First-principles data

diamond (C), Si–vacancy pair (Si(C)–V(C)), charge 0, spin 1, about D3d symmetry, nucleus: C with 4 C at 1.54 to 1.56 Å, 2.49 Å from the atom with the most spin, mean of 6 alike
functional: DD-PBE0 on HSE06 geometries
isotropic ¹³C hyperfine coupling a: 3.48 MHz
axial ¹³C hyperfine coupling b (A∥ = a + 2b): 1.09 MHz
net spin on the atom (in its Voronoi cell): 0.015 electrons

3C-SiC (space group F-43m), Ag on Si's site, 3C polytype, charge -2, spin 1/2, about C3v symmetry, nucleus: C with 3 Si at 1.80 to 1.81 Å and 1 Ag at 2.15 Å, 3.51 Å from the atom with the most spin, mean of 3 alike
functional: r²SCAN on HSE06 geometries
remark: in a test radical the isotropic part was over 25% off the all-electron value
isotropic ¹³C hyperfine coupling a: 7.04 MHz
axial ¹³C hyperfine coupling b (A∥ = a + 2b): 5.48 MHz